4H-SiC [P6₃mc], iron-on-silicon substitution (Fe_Si), 4H, Si(h) site, charge state -1, 5 unpaired electrons, free-carrier scattering neglected, directionally averaged by HSE06 (partly with r2SCAN force constants) + T-matrix and Boltzmann transport (remark: the same calculation in r2SCAN missed its lab check on dopants that give free carriers; the defect's scattering is probably a little low; leaves out scattering by the defect's spin or reorientation) -> defect density threshold for 10% suppression of κph at T = 300 K 5.2e+18 cm⁻³, defect density threshold for 50% suppression of κph at T = 300 K 1.1e+20 cm⁻³